Calculated properties

According to PET-OMat-S (machine-learned potential), In3AlAs2P2 in P3m1 has a ΔHf of -0.3 eV per atom.

At the PBEsol level, Sn4S2SeTe in P4mm shows a volume per atom of 26 Å³ per atom.

At the HSE06 level, Ag2Cu3Zn in P4/mmm shows a ΔHf of 0.0 eV per atom.

According to r2SCAN, Ga4As3Sb in P-4m2 has a ΔHf of -0.4 eV per atom.

At the PBEsol+DMFT level, TiTa3Si2 in Fmm2 (+1.5% isotropic strain within the (001) plane) shows a largest persistent d-electron local moment in the paramagnet of 0.102 μ_B, a max. instantaneous d moment of 1.609 μ_B and a ratio of the quasiparticle effective mass to the band mass of 1.046.

According to r2SCAN, Zr2Co in I4/mcm (remark: without LO-TO splitting) has a highest-frequency Γ mode without LO–TO splitting of 207 1/cm.

According to PET-OMat-S (machine-learned potential), Mg2STe in R3m has a volume per atom of 28 Å³ per atom.

At the r2SCAN level, GaAl2N3 in I4/mmm (+0.8% biaxial strain in the (001) plane) shows a volume per atom of 9 Å³ per atom.

At the HSE03 level, AgGa2Al5 in Fmmm shows an electronic density of states near the Fermi level (within about 0.2 eV) of 0.307 states/eV per atom.

According to optB88-vdW, Si2CN4 in Aea2 (+2.4% strain along [100], no Poisson relaxation) has a calculated lowest direct band-gap energy E_dir of 4.558 eV.

According to LDA, Hf6NiGe2 in P-62m (ε_[0001] = +1%, uniaxial) has a volume per atom of 18 Å³ per atom.

According to r2SCAN, In3Al2As5 in R3m (pressure: 4 GPa) has a volume per atom of 25 Å³ per atom.